compound; symmetry; system; functional; result
Pb3(CN2)S2; C2/m; gap: HSE06, wavelength: 589, thickness: 500; r²SCAN+rVV10 with independent particles and HSE06's gap; "spread in the absorption edge across light polarizations 0.22 eV; α(589 nm) 0.00 per μm; photovoltaic efficiency limit for an absorber thickness of 500 nm 12.9 %; ion-clamped dielectric constant within the independent-particle approximation (IPA) 8.47"
rhombohedral Li₂Mg₂S₃; R3̄m; gap: HSE06, wavelength: 589, thickness: 500; r²SCAN with independent particles and HSE06's gap; "spread in the absorption edge across light polarizations 0.10 eV; α(589 nm) 0.00 per μm; ion-clamped dielectric constant within the independent-particle approximation (IPA) 4.61; reciprocal dispersive power 24.2"
orthorhombic antimony selenobromide (SbSeBr); Pnma; -; r²SCAN with independent particles and HSE06's gap; spread in the absorption edge across light polarizations 0.21 eV
hexagonal tungsten ditelluride (WTe₂); P6̄m2; -; r²SCAN+D4 with independent particles and HSE06's gap; spread in the absorption edge across light polarizations 0.86 eV
Ba2MgMoO6; Fm-3m; gap: G0W0, wavelength: 589, thickness: 500; r²SCAN with independent particles and G0W0's gap; "spread in the absorption edge across light polarizations 0.00 eV; α(589 nm) 0.00 per μm; photovoltaic efficiency limit for an absorber thickness of 500 nm 0.0 %; ion-clamped dielectric constant within the independent-particle approximation (IPA) 4.66; reciprocal dispersive power 20.6"